Relaxed structures from a DFT study of these cases:
- an N vacancy with added H near the interface of SiO2 on the polar faces of Al0.25Ga0.75N
- an N vacancy near the interface of SiO2 on the polar faces of Al0.25Ga0.75N

They can include metastable forms and reference structures, such as a clean host or a free molecule. Learned potentials proposed many of the starting structures, and made any amorphous part.

A periodic cell (Al20Ga59H7N74O73Si33, charge -2), relaxed in r2SCAN:
266
Lattice="11.4786 0 0 -0.4415 11.4701 0 0.8757 -0.6175 24.9292" pbc="T T T"
N 2.324 8.82 0.413
N 8.505 7.152 0.484
N 4.641 11.048 0.544
N 9.43 4.138 0.638
N 5.436 7.917 0.65
N 6.262 4.873 0.706
N 3.318 5.695 0.678
N 0.183 6.426 0.66
N 1.903 0.404 0.826
N 7.251 1.889 0.823
N 1.06 3.374 0.807
N 10.775 9.539 0.806
N 7.803 10.32 0.826
N 10.403 1.117 0.889
N 4.155 2.673 0.902
Ga 8.054 5.376 1.234
Ga 1.944 7.011 1.24
Ga 10.319 7.689 1.211
Ga 4.115 9.285 1.192
Al 1.076 10.05 1.245
Ga 6.807 0.075 1.324
Ga 3.765 0.829 1.285
Ga 11.182 4.679 1.308
Al 5.042 6.153 1.344
Ga 7.235 8.502 1.286
Al 0.622 1.639 1.432
Ga 9.041 2.374 1.373
Ga 2.813 3.95 1.395
Al 9.515 10.838 1.403
Ga 5.929 3.148 1.462
N 3.76 0.828 3.242
N 11.209 4.666 3.244
N 8.07 5.416 3.204
N 5.04 6.19 3.237
N 2.01 6.986 3.213
N 10.317 7.693 3.175
N 7.196 8.456 3.22
N 4.142 9.202 3.177
N 1.141 9.959 3.155
N 6.807 0.068 3.26
N 0.667 1.621 3.287
N 9.013 2.383 3.306
N 2.844 3.969 3.319
N 9.491 10.771 3.265
N 5.937 3.179 3.364
Al 5.459 7.96 3.834
Ga 10.826 9.476 3.836
Ga 1.99 0.301 3.863
Ga 10.365 1.099 3.903
Ga 7.245 1.856 3.932
Ga 4.154 2.621 3.931
Ga 1.07 3.412 3.928
Ga 9.435 4.184 3.901
Al 6.355 4.944 3.89
Al 3.295 5.717 3.884
Ga 0.206 6.453 3.859
Ga 8.558 7.19 3.859
Al 2.42 8.733 3.852
Ga 7.705 10.252 3.872
Ga 4.606 10.997 3.891
N 5.462 7.988 5.729
N 1.993 0.303 5.795
N 10.368 1.084 5.822
N 7.237 1.817 5.849
N 1.04 3.417 5.846
N 9.498 4.188 5.834
N 6.374 4.93 5.77
N 3.27 5.714 5.774
N 0.245 6.417 5.82
N 8.584 7.202 5.795
N 2.458 8.701 5.761
N 10.831 9.475 5.769
N 7.684 10.277 5.806
N 4.648 10.971 5.833
N 4.151 2.602 5.856
Al 6.82 0.055 6.42
Ga 9.028 2.372 6.425
Al 11.236 4.667 6.45
Al 1.986 6.956 6.417
Ga 10.361 7.706 6.439
Ga 7.238 8.47 6.428
Al 4.193 9.223 6.427
Ga 1.117 9.989 6.442
Ga 9.491 10.748 6.415
Ga 3.757 0.787 6.508
Ga 0.671 1.59 6.454
Ga 5.928 3.148 6.477
Ga 2.827 3.914 6.462
Ga 8.125 5.425 6.492
Ga 5.052 6.197 6.46
N 6.865 0.076 8.272
N 9.035 2.369 8.329
N 11.238 4.64 8.329
N 1.999 6.937 8.312
N 4.254 9.171 8.316
N 9.52 10.729 8.338
N 3.747 0.796 8.446
N 0.706 1.544 8.371
N 5.895 3.175 8.412
N 2.857 3.862 8.385
N 8.083 5.399 8.431
N 5.11 6.168 8.417
N 10.348 7.721 8.371
N 7.225 8.433 8.361
N 1.139 10.03 8.378
Ga 10.366 1.08 8.93
Ga 7.723 10.239 8.921
Ga 7.26 1.868 8.967
Al 4.149 2.59 8.999
Ga 9.469 4.135 9.02
Ga 3.327 5.635 9.032
Ga 0.199 6.432 8.954
Al 5.523 7.923 9.027
Ga 2.468 8.741 8.957
Al 1.996 0.306 9.076
Ga 1.077 3.341 9.052
Al 6.363 4.898 9.109
Ga 8.582 7.197 9.068
Ga 10.864 9.49 9.057
Ga 4.718 10.98 9.128
N 10.271 1.108 10.825
N 4.091 2.648 10.81
N 7.737 10.238 10.832
N 1.833 0.307 10.915
N 7.254 1.861 10.889
N 9.461 4.071 10.933
N 0.247 6.471 10.876
N 5.527 7.915 10.921
N 2.501 8.707 10.918
N 0.997 3.265 10.991
N 3.255 5.687 11.003
N 8.611 7.193 10.996
N 10.866 9.508 11.025
N 6.367 4.893 11.055
Al 1.969 6.964 11.229
Ga 6.704 0.027 11.326
Ga 9.485 10.785 11.356
Al 8.992 2.319 11.536
Ga 5.831 3.046 11.534
Ga 11.24 4.648 11.537
Al 4.248 9.177 11.486
Al 0.524 1.465 11.551
Ga 2.797 3.807 11.65
Ga 8.192 5.382 11.643
Ga 7.294 8.493 11.617
Ga 10.382 7.716 11.718
Ga 1.205 10.051 11.726
Ga 5.035 6.167 11.759
Ga 3.798 0.814 11.855
H 4.573 9.544 12.946
O 6.876 -0.058 13.106
O 5.285 2.344 13.133
O 11.57 0.871 13.154
O 9.247 2.138 13.239
H 2.724 3.836 13.176
H 10.507 7.817 13.235
O 11.349 5.157 13.277
O 8.658 5.338 13.393
O 7.512 8.933 13.379
O 1.697 9.656 13.461
O 4.934 6.202 13.605
Si 10.188 1.064 13.991
Si 7.35 10.424 13.976
O 8.909 11.086 14.004
Si 10.047 5.311 14.2
Si 5.256 2.506 14.707
O 3.315 7.923 14.716
Si 2.666 9.415 14.717
O 6.378 3.667 14.93
O 3.859 10.511 14.864
Si 4.11 6.534 14.955
O 3.753 2.895 15.201
O 2.943 5.407 15.221
O 10.08 6.63 15.2
O 10.109 4.098 15.269
O 6.552 10.394 15.408
O 10.622 1.555 15.485
O 5.652 1.195 15.571
O 1.139 3.366 15.691
Si 5.098 11.06 15.739
Si 2.668 3.919 15.807
Si 11.054 3.038 16.004
O 7.756 5.714 16.009
O 1.832 9.515 16.105
Si 7.132 4.213 16.217
Si 8.957 6.788 16.33
O 5.026 6.632 16.358
O 8.587 8.374 16.536
O 10.821 9.811 16.734
O 8.139 3.097 16.806
O 5.969 4.376 17.346
Si 0.826 9.47 17.322
O 4.731 10.681 17.28
O 2.937 3.984 17.389
Si 9.361 9.528 17.376
O 10.633 3.121 17.596
O 8.443 10.849 17.619
Si 5.555 5.891 17.729
O 9.466 6.345 17.813
O 0.859 8 18.05
Si 9.085 3.057 18.118
O 1.271 10.604 18.42
O 6.888 6.431 18.56
Si 5.242 -0.335 18.815
Si 3.089 4.735 18.78
O 4.339 5.777 18.792
O 8.851 1.685 18.931
O 9.759 9.065 18.892
Si 8.345 0.157 18.959
O 4.329 0.997 19.039
Si 8.401 5.9 18.954
O 6.76 0.099 19.12
O 8.599 4.286 19.085
O 1.772 5.632 19.067
Si 1.298 7.148 19.358
O 3.327 3.52 19.818
O 4.341 9.868 19.75
Si 1.57 -0.279 19.924
O 2.535 7.931 20.038
O 2.014 1.27 20.099
Si 3.51 1.939 20.081
Si 9.823 9.954 20.249
O 8.844 6.577 20.35
O 8.511 10.884 20.277
O 11.515 -0.497 20.379
O 11.529 6.966 20.386
Si 3.219 9.22 20.727
O 2.084 10.361 20.936
Si 10.121 7.208 21.109
O 9.914 8.797 21.359
O 4.369 1.926 21.453
O 5.816 -0.254 22.038
O 3.665 8.721 22.222
Si 5.262 1.159 22.538
O 10.109 6.496 22.594
O 6.156 8.625 23.115
O 5.376 4.188 23.185
O 11.495 4.275 23.227
O 1.607 7.292 23.193
O 6.459 1.932 23.324
O 10.231 1.902 23.332
O 8.802 4.086 23.337
O 2.775 4.678 23.303
O 1.565 0.854 23.445
O 7.403 6.232 23.376
O 8.219 -0.579 23.53
O 4.684 6.604 23.498
Si 2.732 8.371 23.526
Ga 6.027 10.366 23.485
Ga 1.213 5.56 23.639
O 8.701 8.312 23.599
O 10.348 10.328 23.603
O 4.139 0.637 23.669
Ga 7.039 3.709 23.693
Si 8.95 6.729 23.695
O 2 9.836 23.677
Ga 11.303 0.573 23.845
Si 10.234 3.448 23.753
Si 4.223 5.062 23.81
Si 6.157 7.228 23.806
Si 2.734 -0.073 23.997
Si 8.874 9.846 23.99
H 8.091 1.24 24.727
H 1.966 2.744 24.712
H 11.6 9.01 24.715
H 5.123 2.094 24.819

A periodic cell (Al20Ga59H7N74O73Si33, charge +2), relaxed in r2SCAN:
266
Lattice="11.4786 0 0 -0.4415 11.4701 0 0.8757 -0.6175 24.9292" pbc="T T T"
N 8.507 7.163 0.488
N 2.317 8.824 0.455
N 4.64 11.056 0.588
N 9.424 4.15 0.685
N 6.258 4.888 0.748
N 3.312 5.706 0.726
N 0.179 6.436 0.716
N 5.431 7.925 0.688
N 10.77 9.549 0.845
N 1.898 0.409 0.871
N 10.393 1.123 0.928
N 7.246 1.897 0.87
N 1.051 3.385 0.852
N 7.803 10.321 0.852
N 4.149 2.687 0.954
Ga 10.309 7.7 1.235
Ga 4.11 9.292 1.215
Ga 6.809 0.078 1.347
Ga 3.762 0.84 1.306
Ga 11.174 4.689 1.345
Ga 8.049 5.394 1.254
Ga 1.94 7.019 1.275
Ga 7.234 8.505 1.296
Al 1.069 10.054 1.272
Ga 9.038 2.385 1.402
Ga 2.802 3.966 1.428
Al 5.036 6.164 1.379
Al 9.51 10.846 1.433
Al 0.611 1.649 1.459
Ga 5.927 3.164 1.49
N 10.3 7.706 3.225
N 7.186 8.464 3.25
N 4.132 9.212 3.228
N 1.126 9.966 3.198
N 6.805 0.076 3.308
N 3.75 0.843 3.289
N 0.648 1.635 3.327
N 11.197 4.677 3.296
N 8.06 5.433 3.251
N 5.03 6.204 3.286
N 1.998 6.997 3.269
N 9.482 10.783 3.31
N 9.009 2.395 3.351
N 5.932 3.2 3.406
N 2.829 3.987 3.367
Ga 1.967 0.311 3.855
Ga 10.351 1.109 3.933
Ga 7.239 1.876 3.938
Ga 4.147 2.649 3.929
Ga 9.421 4.199 3.925
Al 6.345 4.964 3.923
Al 3.287 5.734 3.915
Ga 0.192 6.465 3.879
Ga 8.539 7.204 3.891
Al 5.453 7.971 3.856
Al 2.406 8.744 3.876
Ga 10.812 9.486 3.863
Ga 7.701 10.248 3.883
Ga 4.599 11.006 3.898
Ga 1.057 3.422 3.952
N 1.956 0.314 5.806
N 6.356 4.955 5.834
N 3.263 5.736 5.833
N 5.452 8.002 5.78
N 2.435 8.716 5.814
N 10.812 9.489 5.829
N 7.678 10.267 5.844
N 10.349 1.089 5.886
N 7.23 1.846 5.875
N 4.145 2.644 5.878
N 1.028 3.421 5.895
N 9.477 4.199 5.884
N 0.221 6.425 5.871
N 8.55 7.22 5.859
N 4.638 10.992 5.89
Al 6.848 0.079 6.378
Ga 3.708 0.84 6.412
Ga 9.011 2.389 6.444
Al 1.959 6.964 6.432
Ga 10.333 7.712 6.448
Al 4.173 9.222 6.417
Ga 9.464 10.752 6.446
Ga 0.656 1.598 6.469
Ga 5.925 3.165 6.48
Ga 2.811 3.937 6.468
Al 11.216 4.669 6.467
Ga 8.114 5.437 6.524
Ga 5.042 6.229 6.505
Ga 7.208 8.482 6.486
Ga 1.098 10.01 6.45
N 6.904 0.102 8.25
N 3.689 0.864 8.373
N 0.704 1.536 8.43
N 9.01 2.369 8.379
N 2.847 3.877 8.425
N 11.217 4.623 8.37
N 1.973 6.944 8.353
N 10.305 7.729 8.406
N 4.226 9.213 8.355
N 1.121 10.066 8.435
N 9.47 10.732 8.425
N 5.893 3.187 8.463
N 8.07 5.41 8.498
N 5.093 6.231 8.525
N 7.162 8.457 8.489
Ga 4.656 11.064 8.691
Ga 10.357 1.099 8.93
Ga 0.153 6.428 8.932
Ga 2.438 8.746 8.943
Ga 7.249 1.877 8.992
Al 4.145 2.614 8.957
Ga 3.31 5.647 9.035
Ga 10.837 9.484 9.03
Ga 7.675 10.248 8.976
Al 2.016 0.332 9.07
Ga 1.067 3.343 9.063
Ga 9.448 4.127 9.051
Al 6.346 4.922 9.132
Ga 8.546 7.208 9.108
Al 5.447 7.994 9.177
H 5.418 -0.033 10.202
N 10.331 1.101 10.842
N 4.112 2.589 10.81
N 0.179 6.443 10.861
N 2.419 8.66 10.892
N 7.246 1.826 11.009
N 1.008 3.227 11.039
N 9.441 4.011 10.991
N 3.226 5.657 11.04
N 10.843 9.523 11.034
N 7.635 10.262 11.033
N 2.063 0.323 11.069
N 6.328 4.89 11.107
N 8.553 7.205 11.065
Al 1.905 6.909 11.168
N 5.354 8.074 11.217
Ga 9.469 10.801 11.318
Ga 6.673 0.041 11.38
Ga 11.225 4.623 11.522
Al 0.557 1.437 11.618
Al 9.024 2.251 11.612
Ga 5.831 3.052 11.566
Ga 1.169 9.986 11.639
Ga 3.818 0.952 11.75
Ga 2.772 3.82 11.665
Ga 8.176 5.354 11.66
Ga 10.364 7.692 11.723
Ga 4.985 6.168 11.816
Ga 7.236 8.462 11.763
Al 3.908 9.217 11.902
O 4.538 10.895 12.133
O 5.12 1.979 13.079
O 11.571 0.647 13.158
H 2.872 3.685 13.186
O 11.396 5.182 13.245
H 10.579 7.879 13.23
O 2.398 9.647 13.183
O 9.147 1.69 13.27
O 8.679 5.223 13.392
O 7.589 8.673 13.579
O 5.006 6.072 13.65
Si 10.232 0.811 14.09
Si 10.089 5.25 14.159
O 9.104 10.765 14.352
O 3.252 7.712 14.591
Si 5.219 2.315 14.681
Si 2.856 9.265 14.723
Si 7.962 9.668 14.749
O 6.332 3.512 14.76
O 4.191 10.147 14.869
Si 4.116 6.378 14.957
O 10.062 6.611 15.115
O 3.75 2.692 15.229
O 10.174 4.007 15.17
O 3.006 5.219 15.219
O 5.727 1.019 15.494
O 10.67 1.455 15.5
O 6.703 10.33 15.472
O 1.167 3.233 15.631
Si 2.687 3.757 15.841
O 7.664 5.755 15.815
Si 5.232 10.915 15.829
O 1.823 9.505 15.911
Si 11.085 2.961 15.971
Si 7.068 4.209 16.029
Si 8.851 6.829 16.118
O 8.623 8.655 16.093
O 4.969 6.67 16.342
O 8.132 3.168 16.642
O 10.921 9.815 16.707
O 5.901 4.385 17.138
Si 0.945 9.448 17.267
Si 9.453 9.659 17.324
O 4.742 10.616 17.322
O 2.895 3.838 17.416
O 10.617 3.119 17.526
O 8.54 10.974 17.524
Si 5.486 5.857 17.681
O 9.255 6.681 17.653
Si 9.05 3.131 17.99
O 0.955 7.983 17.973
O 1.461 10.585 18.303
O 6.796 6.443 18.475
O 4.295 5.684 18.736
O 8.742 1.796 18.832
Si 3.04 4.652 18.787
Si 8.336 6.028 18.85
O 9.642 9.05 18.791
Si 5.272 -0.383 18.879
Si 8.377 0.234 18.907
O 8.628 4.435 18.86
O 1.736 5.586 19.014
O 6.814 0.023 19.055
O 4.395 0.967 19.084
Si 1.32 7.118 19.327
Si 1.649 -0.333 19.83
O 3.315 3.481 19.848
O 4.38 9.811 19.783
O 2.572 7.864 20.011
O 2.05 1.214 20.052
Si 3.533 1.904 20.117
O 11.127 10.892 20.132
O 9.033 -0.49 20.197
O 8.825 6.641 20.241
Si 9.826 9.954 20.164
O 11.498 7 20.292
Si 3.235 9.151 20.741
O 2.083 10.284 20.881
Si 10.101 7.221 21.062
O 9.896 8.819 21.282
O 4.358 1.915 21.497
O 5.814 -0.244 22.066
O 3.653 8.676 22.235
O 10.057 6.495 22.524
Si 5.265 1.166 22.589
O 5.369 4.193 23.227
O 1.582 7.302 23.236
O 6.146 8.637 23.156
O 11.474 4.314 23.27
O 6.462 1.94 23.369
O 10.23 1.921 23.373
O 8.797 4.115 23.384
O 2.768 4.678 23.351
O 7.39 6.248 23.396
O 1.568 0.863 23.489
O 4.67 6.612 23.543
Ga 6.031 10.378 23.515
O 8.22 -0.567 23.564
O 8.727 8.324 23.593
Si 2.727 8.366 23.558
O 10.353 10.342 23.614
O 4.15 0.642 23.724
Ga 7.035 3.722 23.727
Ga 1.217 5.566 23.689
Si 8.945 6.734 23.685
O 2.026 9.846 23.697
Si 10.228 3.467 23.793
Si 6.146 7.236 23.838
Ga 11.301 0.588 23.879
Si 4.217 5.067 23.85
Si 2.737 -0.065 24.037
Si 8.88 9.854 24.007
H 8.086 1.252 24.773
H 1.959 2.759 24.755
H 11.592 9.02 24.753
H 5.114 2.114 24.869

A periodic cell (Al20Ga59H7N74O73Si33), relaxed in r2SCAN:
266
Lattice="11.4786 0 0 -0.4415 11.4701 0 0.8757 -0.6175 24.9292" pbc="T T T"
N 2.274 8.85 0.42
N 8.467 7.192 0.502
N 4.596 11.071 0.559
N 9.373 4.173 0.661
N 6.217 4.912 0.716
N 3.269 5.734 0.694
N 0.128 6.459 0.679
N 5.401 7.943 0.661
N 1.848 0.43 0.839
N 7.197 1.92 0.835
N 1.003 3.413 0.818
N 10.727 9.574 0.815
N 7.76 10.334 0.817
N 10.346 1.146 0.899
N 4.102 2.717 0.923
Ga 8.002 5.417 1.245
Ga 1.891 7.043 1.239
Ga 10.267 7.726 1.22
Ga 4.068 9.307 1.186
Al 1.023 10.078 1.249
Ga 6.767 0.1 1.313
Ga 3.716 0.866 1.271
Ga 11.123 4.715 1.317
Ga 7.19 8.528 1.292
Al 0.563 1.677 1.427
Ga 8.986 2.407 1.373
Ga 2.753 3.995 1.398
Al 4.993 6.187 1.354
Al 9.462 10.869 1.405
Ga 5.882 3.189 1.462
N 8.002 5.465 3.232
N 1.942 7.031 3.229
N 10.244 7.738 3.197
N 7.127 8.499 3.233
N 4.076 9.241 3.19
N 1.067 9.998 3.165
N 6.746 0.112 3.266
N 3.692 0.881 3.251
N 0.59 1.675 3.29
N 8.945 2.431 3.315
N 2.772 4.026 3.33
N 11.138 4.712 3.264
N 4.976 6.235 3.257
N 9.418 10.816 3.277
N 5.879 3.234 3.372
Ga 1.907 0.348 3.824
Al 5.393 8.004 3.842
Al 2.349 8.778 3.846
Ga 10.749 9.52 3.837
Ga 10.287 1.149 3.898
Ga 7.179 1.907 3.924
Ga 4.093 2.691 3.901
Ga 1.002 3.463 3.926
Ga 9.363 4.229 3.91
Al 6.286 4.995 3.91
Al 3.231 5.77 3.89
Ga 0.136 6.5 3.855
Ga 8.481 7.239 3.874
Ga 7.633 10.289 3.868
Ga 4.541 11.041 3.867
N 1.876 0.357 5.766
N 10.268 1.141 5.833
N 4.086 2.701 5.835
N 6.286 4.99 5.811
N 3.199 5.782 5.798
N 0.158 6.472 5.831
N 8.48 7.262 5.828
N 5.38 8.043 5.755
N 2.367 8.759 5.774
N 10.731 9.529 5.788
N 7.589 10.319 5.814
N 4.559 11.037 5.838
N 7.157 1.881 5.853
N 0.968 3.476 5.862
N 9.411 4.239 5.861
Al 6.753 0.121 6.387
Ga 3.639 0.897 6.362
Ga 0.567 1.653 6.424
Ga 8.933 2.426 6.446
Al 11.152 4.724 6.445
Al 1.896 7.008 6.409
Ga 10.264 7.749 6.426
Al 4.103 9.274 6.399
Ga 1.018 10.045 6.409
Ga 9.38 10.806 6.405
Ga 5.863 3.203 6.493
Ga 2.757 3.988 6.455
Ga 8.041 5.481 6.507
Ga 4.975 6.268 6.502
Ga 7.138 8.531 6.478
N 6.764 0.147 8.252
N 3.583 0.957 8.283
N 11.154 4.701 8.335
N 1.907 6.999 8.316
N 4.143 9.271 8.322
N 9.365 10.797 8.341
N 0.593 1.615 8.366
N 8.924 2.413 8.372
N 2.793 3.948 8.408
N 10.23 7.762 8.371
N 7.089 8.506 8.447
N 1.015 10.101 8.387
N 5.832 3.227 8.466
N 7.991 5.457 8.463
N 5.022 6.27 8.503
Ga 4.529 11.134 8.738
Al 1.909 0.403 8.919
Ga 10.262 1.127 8.928
Ga 2.366 8.791 8.914
Al 4.081 2.677 8.957
Ga 1.002 3.419 9.014
Ga 9.381 4.19 9.016
Ga 0.103 6.498 8.95
Ga 10.681 9.541 8.968
Ga 7.573 10.325 8.996
Ga 7.17 1.876 9.063
Al 6.282 4.965 9.147
Ga 3.236 5.723 9.062
Ga 8.464 7.253 9.089
Al 5.377 8.043 9.153
H 5.016 0.11 10.229
N 10.287 1.131 10.833
N 4.079 2.622 10.833
N 1.972 0.373 10.866
N 9.413 4.12 10.934
N 0.146 6.529 10.876
N 2.343 8.761 10.876
N 7.574 10.338 10.908
N 7.238 1.848 11.025
N 0.981 3.321 10.962
N 8.486 7.244 11.034
N 10.693 9.568 10.959
N 6.285 4.936 11.125
N 3.169 5.742 11.059
N 5.297 8.084 11.129
Ga 1.007 10.06 11.236
Al 1.857 7.008 11.306
Ga 3.812 0.811 11.378
Ga 9.341 10.853 11.446
Al 0.545 1.545 11.489
Al 9.013 2.373 11.54
Ga 11.189 4.694 11.514
Ga 5.833 3.071 11.597
Ga 7.163 8.565 11.634
Ga 2.737 3.865 11.665
Ga 8.144 5.417 11.697
Ga 10.27 7.749 11.722
Ga 4.951 6.23 11.846
Al 3.907 9.179 11.954
Ga 6.834 0.179 12.078
O 4.399 10.9 12.138
O 11.749 0.943 13.1
O 5.433 2.054 13.131
O 9.336 2.133 13.232
H 2.807 3.787 13.182
O 11.417 5.164 13.249
H 10.472 7.916 13.232
O 8.733 5.295 13.408
O 2.901 8.81 13.372
O 7.426 8.974 13.405
O 4.956 6.27 13.689
O 9.093 11.053 13.667
Si 10.349 1.076 13.906
Si 7.456 10.512 13.878
Si 10.131 5.234 14.213
Si 5.339 2.382 14.714
O 6.473 3.523 14.968
Si 3.133 9.086 14.961
O 4.201 10.303 14.995
O 3.82 2.792 15.067
O 10.251 3.967 15.213
Si 4.345 6.323 15.187
O 10.179 6.52 15.235
O 3.076 5.286 15.265
O 10.738 1.431 15.431
O 6.848 10.619 15.376
O 3.756 7.766 15.596
O 5.686 1.136 15.67
O 1.264 3.246 15.655
Si 2.784 3.787 15.804
O 1.808 9.431 15.836
Si 5.342 11.019 15.881
Si 11.186 2.916 15.975
O 7.961 5.427 16.094
Si 7.308 3.937 16.285
O 5.391 6.122 16.429
Si 9.08 6.587 16.405
O 8.63 8.154 16.594
O 10.861 9.625 16.706
O 8.356 2.809 16.782
Si 0.92 9.354 17.192
O 3.141 3.779 17.363
Si 9.425 9.316 17.412
O 5.049 10.586 17.397
O 6.249 3.997 17.523
O 10.825 2.959 17.565
O 8.493 10.624 17.687
Si 5.809 5.514 17.882
O 9.663 6.168 17.861
O 1.031 7.926 17.991
Si 9.293 2.826 18.12
O 1.413 10.53 18.221
Si 3.202 4.576 18.749
O 7.105 6.136 18.68
Si 5.427 -0.414 18.946
O 9.122 1.461 18.948
O 1.918 5.543 18.894
O 4.53 5.51 18.857
O 9.854 8.834 18.904
Si 8.496 -0.019 19.041
Si 8.644 5.667 19.024
O 4.46 0.884 19.093
O 8.838 4.054 19.091
O 6.921 0.074 19.279
Si 1.464 7.04 19.295
Si 1.667 -0.415 19.754
O 3.304 3.388 19.817
O 4.503 9.76 19.813
O 2.082 1.126 19.997
O 2.731 7.775 19.978
Si 3.554 1.823 20.078
Si 9.967 9.767 20.23
O 11.168 10.837 20.174
O 8.634 10.659 20.338
O 9.091 6.354 20.409
O 11.735 6.817 20.38
Si 3.316 9.097 20.703
O 2.13 10.194 20.777
Si 10.34 7.065 21.148
O 10.167 8.659 21.366
O 4.341 1.89 21.483
O 5.772 -0.255 22.073
O 3.657 8.674 22.243
Si 5.244 1.164 22.581
O 10.213 6.464 22.685
O 6.166 8.637 23.125
O 5.328 4.175 23.217
O 1.547 7.324 23.215
O 8.774 4.114 23.344
O 11.5 4.229 23.268
O 2.736 4.729 23.315
O 6.446 1.942 23.35
O 10.158 1.912 23.367
O 7.417 6.261 23.382
O 8.186 -0.555 23.547
O 1.531 0.893 23.462
O 4.692 6.608 23.506
O 8.74 8.335 23.541
Si 2.683 8.396 23.528
Ga 6.003 10.369 23.504
O 1.986 9.878 23.643
O 10.322 10.361 23.588
O 4.116 0.666 23.719
Ga 7.011 3.731 23.697
Ga 1.16 5.583 23.651
Si 8.97 6.754 23.694
Ga 11.264 0.603 23.847
Si 10.194 3.461 23.771
Si 4.19 5.086 23.82
Si 6.157 7.238 23.81
Si 2.697 -0.04 24.007
Si 8.85 9.865 23.974
H 8.037 1.275 24.738
H 1.903 2.792 24.721
H 11.545 9.041 24.722
H 5.064 2.151 24.839
